isolated slab with 4 metal-atom layers built from bulk non-polar Pbcn Hf0.5Zr0.5O2 in the (110) orientation, orientation given in the axes of a 5.0 × 5.7 × 5.2 Å cell, Hf planes alternating with Zr planes, 2 H2O per surface, in-plane cell area 39 Å² by one-shot HSE06 on r2SCAN+rVV10 orbitals and geometries (remark: the same calculation in r2SCAN+rVV10 missed its lab check) → surface energy per unit area (mean of both faces, relative to the crystal and free H2O at 0 K) 0.0 J/m^2, binding energy per adsorbed H2O relative to the pristine film (negative for favorable binding) -1.740 eV
(0001)-cut slab of B4 (wurtzite, P63mc) ZnO with 6 cationic layers and vacuum on both sides, 2×2 cell of 36 Å², 1 O²⁻ adsorbed on the positive-polarization face and 1 O²⁻ vacancies on the negative-polarization face by PBEsol on r2SCAN+rVV10 geometries (remark: not checked against measurements; unsure, as the film's gap is nearly or fully closed in r2SCAN+rVV10) → surface energy per unit area (mean of both faces) 1.4 J/m^2, ΔE vs. bulk WZ (P63mc) 272.7 meV per cation, vacuum level offset ΔE_vac (positive polar face minus negative polar face) -0.04 eV
a free-standing (110) film of 4 cation layers cut from rutile (P42/mnm) SnO2, 2×1 cell, with 4 HF taken up on each face per 43 Å² cell by r2SCAN+rVV10 (remark: not checked against measurements) → surface energy per unit area (mean of both faces, relative to the crystal and free HF at 0 K) -0.7 J/m^2, E − E(bulk P42/mnm rutile + free HF) at 0 K -223.7 meV per cation, binding energy per adsorbed HF relative to the pristine film (negative for favorable binding) -1.464 eV
a free-standing (10-10) film of 4 cation layers cut from hexagonal (P-3m1) La2O3, indexed on a 3.9 × 3.9 × 6.1 Å cell, 2×1 cell, with 2 HF taken up on each face per 48 Å² cell by r2SCAN+rVV10 (remark: not checked against measurements) → surface energy per unit area (mean of both faces, relative to the crystal and free HF at 0 K) -0.4 J/m^2, ΔE relative to bulk P-3m1 hexagonal phase and free HF (0 K) -154.8 meV per cation
a free-standing (100) film of 4 cation layers cut from non-polar orthorhombic (Pbcn) HfO2, indexed on a 4.9 × 5.7 × 5.2 Å cell, bare by PBEsol on r2SCAN+rVV10 geometries (remark: not checked against measurements; it may have no barrier to the lower form; only metastable) → surface energy per unit area (mean of both faces) 1.9 J/m^2, total energy relative to the bulk m-phase (P21/c) 1027.0 meV per cation, magnitude of the vacuum-level offset between the two faces 0.00 eV